Simulation summary

gaseous W(NH2)2, name: diamidotungsten | ωB97M-V//ωB97X-D3(BJ) (remark: the singlet is spin-contaminated, so the true gap may differ much; a ground state's spin is unsure) | electronic energy of the S = 0 state relative to the S = 2 state: 0.30 eV
gaseous RuF3(OH), name: trifluoro(hydroxo)ruthenium | PBE0-D3(BJ)//ωB97X-D3(BJ) (remark: a ground state's spin is unsure) | electronic energy of the S = 0 state relative to the S = 2 state: 0.44 eV | triplet–quintet electronic energy gap, E(triplet) − E(quintet): 0.39 eV
gaseous RuH⁺, quintet, cation of: ruthenium monohydride | B2GP-PLYP-D3(BJ)//ωB97X-D3(BJ) (remark: the singlet is spin-contaminated, so the true gap may differ much; a ground state's spin is unsure) | electronic energy of the S = 0 state relative to the S = 2 state: 0.51 eV
gaseous RuOBr⁻, quintet, anion of: bromooxoruthenium | B2GP-PLYP-D3(BJ)//ωB97X-D3(BJ) (remark: the singlet is spin-contaminated, so the true gap may differ much) | electronic energy of the S = 0 state relative to the S = 2 state: 0.47 eV
gaseous MoSCl⁻, quintet, anion of: chlorosulfidomolybdenum | ωB97M-V//ωB97X-D3(BJ) (remark: the singlet is spin-contaminated, so the true gap may differ much) | electronic energy of the S = 0 state relative to the S = 2 state: 0.59 eV
gaseous MoF3⁻, quintet, anion of: molybdenum trifluoride | ωB97M-V//ωB97X-D3(BJ) (remark: the singlet is spin-contaminated, so the true gap may differ much; a ground state's spin is unsure) | electronic energy of the S = 0 state relative to the S = 2 state: 0.46 eV
gaseous IrO⁺, quintet, cation of: iridium monoxide | ωB97M-V//ωB97X-D3(BJ) (remark: the singlet is spin-contaminated, so the true gap may differ much) | electronic energy of the S = 0 state relative to the S = 2 state: 0.46 eV
gaseous Mo(dmae)2, name: bis(2-dimethylaminoethoxo)molybdenum | B2GP-PLYP-D3(BJ)//ωB97X-D3(BJ) (remark: the singlet is spin-contaminated, so the true gap may differ much; a ground state's spin is unsure) | electronic energy of the S = 0 state relative to the S = 2 state: 0.62 eV
gaseous Nb(SH)2⁻, quintet, anion of: bis(sulfanyl)niobium | B2GP-PLYP-D3(BJ)//ωB97X-D3(BJ) (remark: the singlet is spin-contaminated, so the true gap may differ much; a ground state's spin is unsure) | electronic energy of the S = 0 state relative to the S = 2 state: 0.30 eV
gaseous MoH(CO)⁻, quintet, anion of: carbonylhydridomolybdenum | ωB97M-V//ωB97X-D3(BJ) (remark: the singlet is spin-contaminated, so the true gap may differ much; a ground state's spin is unsure) | electronic energy of the S = 0 state relative to the S = 2 state: 0.53 eV
gaseous Ru(dmae)⁻, quintet, anion of: (2-dimethylaminoethoxo)ruthenium | r²SCAN-D4//ωB97X-D3(BJ) (remark: the singlet is spin-contaminated, so the true gap may differ much) | electronic energy of the S = 0 state relative to the S = 2 state: 0.40 eV
gaseous Mo(iPrCp)H2⁻, quintet, anion of: dihydrido(isopropylcyclopentadienyl)molybdenum | PBE0-D3(BJ)//ωB97X-D3(BJ) (remark: the singlet is spin-contaminated, so the true gap may differ much; a ground state's spin is unsure) | electronic energy of the S = 0 state relative to the S = 2 state: 0.36 eV
gaseous RuOCl⁻, quintet, anion of: chlorooxoruthenium | B2GP-PLYP-D3(BJ)//ωB97X-D3(BJ) (remark: the singlet is spin-contaminated, so the true gap may differ much) | electronic energy of the S = 0 state relative to the S = 2 state: 0.40 eV
gaseous NbMe2⁻, quintet, anion of: dimethylniobium | r²SCAN-D4//ωB97X-D3(BJ) (remark: the singlet is spin-contaminated, so the true gap may differ much; a ground state's spin is unsure) | electronic energy of the S = 0 state relative to the S = 2 state: 0.45 eV